Computed values

We ran PW6B95-D3(BJ)//ωB97X-D3(BJ) on the gas-phase complex formed between InF3 and HN(CH3)2 before protolysis releases HF and leaves In(N(CH3)2)F2 (spin multiplicity 1) (remark: not checked against measurements) and found that its ΔH_298 with respect to the isolated reactants is -152.9 kJ mol⁻¹.

When Ge-Si bond oxidation in an aqueous medium with H2O2 as the oxidizing agent (SiGe represented by a GeH2(SiH3)-SiH3 cluster) (with 2 extra water molecules treated explicitly, 1 mol L⁻¹ etchant, oxidation via a multistep mechanism) is calculated with ωB97M-V/SMD//B3LYP-D4 (remark: this method missed its lab check), the reactant complex (RC) electronic energy relative to infinitely separated reactants is -18.7 kJ mol⁻¹, the E_elec rel. to isolated reactants (TS1, Si-O formation, 2 × H transfer) is 68.8 kJ mol⁻¹, the electronic energy of the intermediate relative to separated reactants, bond intact is 68.2 kJ mol⁻¹, the electronic energy of the second transition state relative to the separated reactants (Ge-O forms, Ge-Si breaks, O-O breaks and H transfer) is 90.5 kJ/mol and the electronic energy ΔE of the product complex referenced to the free reactants is -450.6 kJ mol⁻¹.

We ran r²SCAN+rVV10 on the reaction Si-C + CH3OH → Si-OCH3 + H-C of one molecule with one Si-C bond in CH2-bridged OSG (SiCOH) with CH2 at 25% of the bridging sites (modeled as Si32C16O48H32) (averaged over 3 representative bonds) (remark: this method missed its lab check on reaction energies; the glass is a bond-switching model) and found that its reaction energy ΔE referenced to the isolated molecule and the bare glass, negative if favorable is -0.31 eV.

When the Al–H complex (Al_Zr–H_i) in ordered Hf0.5Zr0.5O2 (Pc) (total spin moment of 0 μB in the 0 charge state and 1 μB in the -1 charge state) is calculated with HISS (remark: one charge is never the lowest (negative U)), the mass-weighted lattice relaxation ΔQ between the 0 and -1 charge states is 2.01 amu^½ Å and the largest shift in atomic position between the relaxed 0 and -1 charge states is 0.17 Å.

When an N atom (in H3N2; bonded to H and N, and to Ge of the surface) of the adsorbed product of the step N2H4 → NHNH2* + H* (N2H4 dissociates at a bond to H) on clean (100) surface of germanium with p(2×2) ordering of buckled dimers (surface coverage 0.78 nm⁻²) is calculated with r²SCAN ΔSCF on r²SCAN+rVV10 geometries (remark: not checked against measurements; the product may have lower forms), the BE(N 1s) − BE(N 1s, N bonded to 2 H and N in N2H4 gas) is -1.87 eV, the N 1s chemical shift in the initial-state approximation, referenced to nitrogen bonded to 2 H and one N in the free N2H4 molecule is 1.45 eV and the relaxation contribution to the N 1s chemical shift, referenced to nitrogen bonded to 2 H and one N in the free N2H4 molecule is -3.32 eV.

We ran HISS on F_O in amorphous Ga-Zn oxide (Ga:Zn = 1:2) (remark: a learned potential made the glass; not checked against measurements; a lower hop is often missed; one hop doesn't show how mobile it is; the sites that gave a value needn't be typical) and found that its site-to-site standard deviation of the lowest single-hop migration barrier of F in charge state +1 is 0.47 eV.

When O-site vacancy in 1:5 Ga:Zn amorphous oxide (cation atomic ratio) (150-atom model no. 1) is calculated with HSE06 + transition-state theory with r²SCAN prefactors (remark: a learned potential made the glass; not checked against measurements), the log10 of the diffusion prefactor in cm²/s (charge +2, 100 to 400 °C) is -1.4.

When a Zn atom (bonded to 4 O; 2.15 Å from the defect) at an O vacancy (charge +2; the missing O was bonded to 5 Zn; nearest metals Zn at 2.0 Å, Zn at 2.1 Å, Zn at 2.1 Å, Zn at 2.5 Å and Zn at 2.5 Å) in amorphous In-Zn oxide (In:Zn = 1:2) is calculated with LAK on r²SCAN geometries (remark: such values missed their lab check; a learned potential made the glass; includes a lasting rearrangement of the glass), the ⁶⁷Zn quadrupolar coupling constant C_Q is 23.2 MHz.

When the reaction H2O* + O* → 2 OH* on Ni/Si-terminated NiSi(111) precovered with 13.0 O per nm² (1.16 nm² cell) is calculated with optB88-vdW//rev-vdW-DF2 (remark: the same calculation in rev-vdW-DF2 missed its lab check on clean surfaces' barriers; the surface itself rearranges; the layer rearranges into a lower form than its reference; an adsorbed state may be short-lived; the layer has a lower arrangement that the search missed; may include a further rebuilding of the surface; the products may have a lower form, or attract; the top lies below the separated reactants or products), the reverse activation barrier from the separately adsorbed products is -0.60 eV.

We ran HSE on W on Ga's site with added H near the interface of amorphous SiO2 on β-Ga2O3(-201) (2.6 Å on the β-Ga2O3 side of interface 1) (remark: one site in one model; includes a wider rearrangement of the stack; its depth differs with its charge; not checked against measurements) and found that its dissociation energy for release of a free H atom, defect charge q = +1 in both initial and final states is 2.08 eV.

When InAs (F-43m) with Hg on 1.56% of the In sites (2.8×10²⁰ cm⁻³) (periodic array of neutral dopants, at the undoped r2SCAN+rVV10 lattice, no spin-orbit coupling) is calculated with TASK on r²SCAN geometries (remark: the same calculation in HSE06 missed its lab check), the increase in the optical gap ΔE_g,opt (undoped host, rigid bands, equal hole density) is 0.245 eV, the rigid-band m*_opt of the dopant-free host at matched hole concentration is 0.451 m_0 and the unscreened plasma energy of the undoped host in the rigid-band approximation at the same hole concentration is 0.922 eV.

When an In atom (bonded to 5 O; 2.97 Å from the defect) at an O vacancy with one H 2.2 Å away (charge -1; as H on metal; the missing O was bonded to 1 In and 2 Ga; the metals nearest to the vacant site are Ga at 1.0 Å, Ga at 1.8 Å, In at 2.7 Å, In at 3.0 Å and Zn at 3.4 Å) in amorphous In-Ga-Zn oxide (In:Ga:Zn = 2:1:1) is calculated with HSE06 on r²SCAN geometries (remark: such values missed their lab check, which had only other elements; a learned potential made the glass; metals trap two of the electrons, and in HSE06 such forms are almost never as stable as charge +1), the quadrupole coupling constant C_Q of ¹¹⁵In is 191 MHz.

When the Al–H complex (Al_La–H_i) in hexagonal La2O3 (P-3m1) (charge -1, Cs symmetry, local vibrational mode: the highest of 7) is calculated with RPBE at r²SCAN's lattice, the ω_harm (70-site cell, 1 k-point) is 1036 cm-1.

When the removal of one surface atom as SiI2(g) on initially clean Si(111)-(2×2) adatom–rest-atom surface after adsorption of 1.3 I atoms per nm² (cell area 1.53 nm²) is calculated with HSE06//r²SCAN+rVV10 (remark: not checked against measurements; a rebuilt layer, which a real surface needn't reach; an upper bound), the E_removal (easiest site found, any ligands from the surface) is 4.49 eV.

When Hf0.75Zr0.25O2 (polar orthorhombic Pca2₁) doped with Ca on 6.25% of the cation sublattice and charge-balanced by vacancies on 3.12% of O sites (zero stress, one Hf23Zr7Ca2O62 SQS supercell, coherent switching, oxygen moving across the cation planes, Pbcm pathway) is calculated with r²SCAN+rVV10, the volume per cation site (TS) is 33.01 Å3 and the calculated VBM–CBM gap (at the transition state) is 3.85 eV.

We ran LAK on r²SCAN geometries on a Zn atom (bonded to 4 O; 3.57 Å from the defect) at an O vacancy holding two H (charge +2; as one H on metal and a hydroxyl; the missing O was bonded to 1 In and 2 Ga; nearest metals Ga at 1.9 Å, In at 1.9 Å, Ga at 3.1 Å, Ga at 3.2 Å and Ga at 3.6 Å) in a-In–Ga–Zn–O with cation ratio In:Ga:Zn = 2:3:1 (remark: such values missed their lab check; a learned potential made the glass; includes a lasting rearrangement of the glass) and found that its ⁶⁷Zn quadrupolar coupling constant C_Q is 21.1 MHz.